Task: estimate the HSE06 on r2SCAN geometries result for an O atom (bonded to 3 Ga at 1.84 to 1.99 Å) (the higher in coupling of 2 such) in amorphous-phase Ga2O3 (quenched sample no. 8, free of defects) (remark: such values missed their lab check; a learned potential made the glass).
Answer: ¹⁷O quadrupolar coupling constant C_Q 6.05 MHz

Task: estimate the rev-vdW-DF2 with HSE06 band edges result for Re on W's site in WO3 (space group P21/c) (with the pure elements as reservoirs) (remark: not checked against measurements).
Answer: formation energy for E_F in the middle of the band gap 1.53 eV and favored charge state for the Fermi level at the gap center 1 e

Q: What does r2SCAN on HSE06 geometries give for an Au_{Al} center in 2H-aluminum nitride (charge 0, spin 1, about C1 symmetry, nucleus: Al with 4 N at 1.87 to 1.89 Å, 3.22 Å from the atom with the most spin)?
A: The ²⁷Al nuclear quadrupole coupling constant (NQCC) is -2.58 MHz and the spin density integrated over the atom's Voronoi cell is 0.004 electrons.

Q: What does r2SCAN+rVV10 give for the band of the N-H stretch of NH bonded to Hf and Si (one mode per cell) at the reacting site after the step N-H* + N-HfCl3* → (N)2HfCl2* + HCl (earlier: HfCl4 binds at N-H and loses Cl as HCl) on (0001) surface of β-Si3N4 bearing 6.0 NH2 and 6.0 NH per square nanometer (cell area 1.5 nm²) (remark: such values missed their lab check in r2SCAN+rVV10; the product may have lower forms)?
A: The harm. freq. is 3446 cm^-1, the anharmonic frequency (Morse estimate) is 3288 cm^-1 and the harmonic freq. (deuterated, H → D) is 2516 cm^-1.

Q: What does PBEsol ΔSCF on HSE06 geometries give for a Hf atom (bonded to 8 O at 2.03 to 2.80 Å; bonded to the added O; 2.1 Å into the amorphous HfO2 from the interface) at interstitial O (charge -2; 2.8 Å into the amorphous HfO2 from the interface) in a stack of bilayer of a-HfO2 on top of a-SiO2 (remark: atoms' shifts narrowly missed their lab check; one small model of the interface; includes a wider rearrangement of the stack; atoms move off their sites; the frozen core made Hf's shifts 21% too large in test molecules)?
A: The Hf 4f binding energy shift relative to the average inside the defect-free amorphous HfO2 is -0.49 eV, the initial-state contribution to the Hf 4f core-level shift relative to the mean line position inside defect-free amorphous HfO2 is -0.54 eV and the Hf 4f CLS, screening part (ref. mean line inside defect-free a-HfO2) is 0.05 eV.

Q: What does DFT (r2SCAN) give for an In atom (bonded to 6 O; 2.67 Å from the defect) at interstitial H (charge -1; as a hydroxyl; nearest metals Ga at 2.5 Å, In at 2.7 Å, In at 2.9 Å, In at 2.9 Å and In at 3.0 Å) in amorphous phase of In-Ga-Zn-O with 3:2:1 cation stoichiometry (remark: such values missed their lab check, which had only other elements; a learned potential made the glass; it may ionize in a larger cell; metals trap two of the electrons, and in HSE06 such forms are almost never as stable as charge +1; includes a lasting rearrangement of the glass)?
A: The QCC C_Q for In-115 is 45 MHz and the quadrupole asymmetry parameter η is 0.51.

Task: estimate the G0W0@ωB97X-D3(BJ)//ωB97X-D3(BJ) result for gaseous InH2(NiPr2) (name: (diisopropylamido)dihydridoindium).
Answer: ionisation energy of occupied level 1, counted from the highest, degenerate levels grouped 7.8 eV

Task: estimate the r2SCAN on HSE06 geometries result for a Rh_{Ga} center in hexagonal gallium nitride (charge -1, spin 3/2, about C3v symmetry, nucleus: Ga with 4 N at 1.95 to 1.97 Å, 5.16 Å from the atom with the most spin).
Answer: C_Q(⁶⁹Ga) 6.91 MHz and spin density integrated over the atom's Voronoi cell 0.001 electrons